{"formula": "non-crystalline InGaZnO4", "case": "O atom (bonded to 4 Zn; 2.61 Å from the defect) at an O vacancy holding one H (charge +1; as H on metal; the missing O was bonded to 1 In, 1 Ga and 2 Zn; nearest metals Ga at 2.0 Å, Zn at 2.2 Å, Zn at 2.4 Å, In at 3.0 Å and Ga at 3.1 Å)", "xc": "LAK on r²SCAN geometries", "remark": "such values missed their lab check; a learned potential made the glass; the sign means little, as η is near 1", "oxygen-17 quadrupolar coupling C_Q [MHz]": 1.48}